compound  space group  functional  calculated direct–fundamental quasiparticle gap difference (G₀W₀, electron–hole interaction neglected) [eV]
ordered Cd0.2Zn0.8S  I-4  G0W0@r2SCAN  0.00
Ca2AgTaO6  P21/m  G0W0@r2SCAN  0.16
MgZn3Se4  I-42m  G0W0@r2SCAN  0.00
CaTeO3 (calcium tellurite)  P21  G0W0@r2SCAN  0.00